Simulation summary

formula & symmetry & theory & calculated band gap including spin-orbit coupling [eV] \\
\hline
As2Sn2Sr & R-3m & HSE06 & 0.00 \\